Simulation summary

## gas-phase dissociative ionization e⁻ + Fe(CO)3(py) → Fe(CO)3⁺ + pyridine + 2 e⁻, py: pyridine
ωB97M-V//ωB97X-D3(BJ) results
remark: not checked against measurements; far from the other functionals
thermochemical threshold energy at 0 K: 7.94 eV